DFT results

We ran PBEsol on r2SCAN+rVV10 geometries on an isolated slab with 6 metal-atom layers built from bulk P42/nmc Hf0.5Zr0.5O2 in the (001) orientation (1 HCl adsorbed on each side of the slab per 26 Å² cell, Hf and Zr on alternating planes, indexed to a 3.6 × 3.6 × 5.2 Å bulk cell) (remark: not checked against measurements) and found that its energy of the crystal that it was cut from relative to the bulk monoclinic (P21/c) phase is 106.7 meV per cation. We ran HSE06 on r2SCAN+rVV10 geometries on an isolated slab with 6 metal-atom layers built from bulk P42/nmc ZrO2 in the (110) orientation (indexed with a = 3.6 Å, b = 3.6 Å, c = 5.2 Å, 1 × (O → 2 Cl) per 26 Å² surface cell on each side) (remark: not checked against measurements) and found that its energy of the crystal that it was cut from relative to the bulk monoclinic (P21/c) phase is 95.3 meV per cation. We ran LDA on r2SCAN+rVV10 geometries on an unsupported 8-cation-layer (011) slab cleaved from ferroelectric o-HfO2 (Pca21) (polar c axis, coverage of 3 H2O per 37 Å² on each face) (remark: not checked against measurements) and found that its energy of the crystal that it was cut from relative to the bulk monoclinic (P21/c) phase is 48.6 meV per cation.